B2H6 adsorbed on bare GaN(10-10), coverage 1.01 per nm², intact by r2SCAN+rVV10 (remark: at best metastable, as a reacted form is lower in r2SCAN+rVV10) => minimum H-Ga distance between adsorbate H and surface Ga 2.09 Å, maximum change in B–H bond length upon adsorption 0.022 Å